DFT results

formula; symmetry; method; mean electron mass [electron masses]
K3PrHo2Te6; C2/m; r2SCAN+rVV10; 0.49
C16H20BrN; P2_1; r2SCAN+rVV10; 7.30
Cs2VIBr5; I4mm; r2SCAN+U+rVV10; 2.10
TlBa2PaO6; C2/m; r2SCAN; 3.50
C13H8ClF2NO; P-1; r2SCAN+rVV10; 3.60
Li4SnSb2; R-3m; r2SCAN; 0.24
Li2HgZrF8; I-4; r2SCAN; 1.10
AcZn2VN4; I-42m; r2SCAN; 1.10
V6O7F5; P1; r2SCAN+U; 2.10
Fr2TlLuF6; Fm-3m; r2SCAN; 0.77
Tl2Sc2SnS6; C2/m; r2SCAN+rVV10; 0.64
yttrium indium oxide; R-3c; r2SCAN; 0.44
MnPtO4; I4_1md; r2SCAN+U; 0.55
Na2AgCeBr8; P-1; r2SCAN+rVV10; 24.00
W3O8; P2/c; r2SCAN+U; 8.30
ErMoO4Cl; C2/m; r2SCAN; 1.50
Ba2AgO2F; R-3m; r2SCAN; 1.20
Tl3CaNi2F9; P-3m1; r2SCAN+U; 0.67
Lu3AgO6; P-1; r2SCAN; 1.50
Cs2AgYF6; Fm-3m; r2SCAN; 0.55
La2CuAlSe5; Cmc2_1; r2SCAN; 0.91
Ba2Fe2As4O11; I4/mcm; r2SCAN+U; 29.00
AuAl5Te8; P-42m; r2SCAN+rVV10; 0.51
Zn2MnS3; Cc; r2SCAN; 0.86